Simulation summary

According to PBEsol+DMFT, tetragonal dichromium boride [I4/mcm, no. 140] has a maximum dynamically screened moment of a d shell in the paramagnetic state of 0.224 μB and a maximum short-time (τ = 0) d-shell moment of 1.938 μB. According to PBEsol+DMFT, cubic iron zinc indium nitride Fe<sub>6</sub>ZnInN<sub>2</sub> [Fm-3m, no. 225] has a maximum dynamically screened moment of a d shell in the paramagnetic state of 1.242 μB and a maximum short-time (τ = 0) d-shell moment of 2.078 μB.